Computed values

- tetragonal PbThV2O8 in #82: r2SCAN net magnetic moment μ 0.00 μ_B/atom
- orthorhombic InCl (indium(I) chloride) in #63: r²SCAN+rVV10 net magnetic moment μ 0.00 μ_B/atom
- cubic NaAu2 in #227: PBEsol net magnetic moment μ 0.00 μ_B/atom
- Sr2Br3Cl in Pn-3m: r²SCAN+rVV10 net magnetic moment μ 0.00 μ_B/atom
- rhombohedral Rb4Bi5Te10 in #166: r2SCAN (remark: the magnetic order is undecided) net magnetic moment μ 0.04 μ_B/atom
- rhombohedral Mg3O2(OH)2 in #166: r2SCAN net magnetic moment μ 0.00 μ_B/atom
- trigonal Rb2Sr6Pd in #164: r²SCAN+rVV10 net magnetic moment μ 0.05 μ_B/atom
- tetragonal Sc2Ni2PbBi in #115: r2SCAN net magnetic moment μ 0.00 μ_B/atom
- tetragonal PuNi2Si2 in #139: r2SCAN net magnetic moment μ 0.00 μ_B/atom
- BaAsO2I in Cmcm: r²SCAN+rVV10 net magnetic moment μ 0.00 μ_B/atom
- hexagonal yttrium orthoferrite in #194: r²SCAN+U net magnetic moment μ 0.00 μ_B/atom
- hexagonal SrLaAl4 in #191: r2SCAN net magnetic moment μ 0.00 μ_B/atom
- cubic Cs3Ir4Sn4 in #217: r²SCAN+rVV10 net magnetic moment μ 0.00 μ_B/atom
- RbLaPt4 in F-43m: r²SCAN+rVV10 net magnetic moment μ 0.00 μ_B/atom
- α-PtO2 in P-3m1: r²SCAN+D4 net magnetic moment μ 0.00 μ_B/atom
- HfTiGe2S2 in P4/nmm: r2SCAN net magnetic moment μ 0.00 μ_B/atom
- CsVB2O6 in Pmn21: r2SCAN net magnetic moment μ 0.00 μ_B/atom
- tetragonal AcPtSi in #109: r2SCAN net magnetic moment μ 0.00 μ_B/atom
- LiErS2 in R-3m: r2SCAN (remark: 4f moments left out) net magnetic moment μ 0.00 μ_B/atom
- AlB2-type scandium diboride: PBE net magnetic moment μ 0.00 μ_B/atom
- PbMgTeO6 in P312: r2SCAN net magnetic moment μ 0.00 μ_B/atom
- cubic NaCaAs in #216: r²SCAN+rVV10 net magnetic moment μ 0.00 μ_B/atom
- orthorhombic UO2Br2 (uranyl bromide) in #62: r2SCAN net magnetic moment μ 0.00 μ_B/atom
- CaSiF6 in R-3: HSE06+D3 net magnetic moment μ 0.00 μ_B/atom
- tetragonal Ti4N5 in #87: r2SCAN net magnetic moment μ 0.00 μ_B/atom
- chalcopyrite ZnSiP2 in I-42d: HSE06+D3 net magnetic moment μ 0.00 μ_B/atom
- monoclinic NaNbB2O6 in #4: r2SCAN net magnetic moment μ 0.00 μ_B/atom
- rhombohedral ZrNbC2 in #166: r2SCAN net magnetic moment μ 0.00 μ_B/atom
- beta-MnO2 in P42/mnm: r²SCAN+U net magnetic moment μ 0.00 μ_B/atom
- rhombohedral CaZrS3 (calcium zirconium sulfide) in #148: r2SCAN net magnetic moment μ 0.00 μ_B/atom
- orthorhombic Cs2HfS3 in #63: HSE06 net magnetic moment μ 0.00 μ_B/atom
- cubic Ba2ThZrO6 in #225: r2SCAN net magnetic moment μ 0.00 μ_B/atom